Task: estimate the r2SCAN, for the best-conducting or the mean polarisation result for tetragonal La2C2N (space group I41/amd) (remark: above a zero of ε1 at 1.51 eV that is too damped to count).
Answer: first plasmon energy Ep (best-conducting or mean polarisation) 11.74 eV

Q: What does DFT-HSE06 give for trigonal AuSbS2 (space group P3121)?
A: The calculated lowest direct bandgap is 1.17 eV and the calculated E_gap with SO coupling is 0.65 eV.

Task: estimate the DFT-r2SCAN result for SrTa2Si4O14 (space group Pc).
Answer: compression modulus 86 GPa

Task: estimate the r2SCAN+U result for monoclinic BIT.
Answer: compression modulus 85 GPa

Q: What does r2SCAN+rVV10 give for zinc-blende cadmium(II) selenide (space group F-43m)?
A: The compression modulus is 54 GPa.
In the lab, CdSe (P63mc) shows a bulk modulus of 53.2 GPa (ultrasonics).

Q: What does strained cells' levels (r2SCAN, without spin-orbit coupling) give for monoclinic SbAsTe3 (space group C2/m)?
A: The CBM deformation potential E_def is 1.8 eV.

Q: What does r2SCAN+rVV10 give for monoclinic sodium pentazolate (space group C2/c)?
A: The calculated density is 1.75 g/cm³, the E_compound − E_competing phases is 145 meV per atom and the energy of cohesion is 4.17 eV atom⁻¹.

Q: What does DFT-r2SCAN give for a (011)-oriented surface of orthorhombic DyAlB4 (dysprosium aluminum boride) (space group Pbam)?
A: The surface formation energy is 2.22 J m⁻².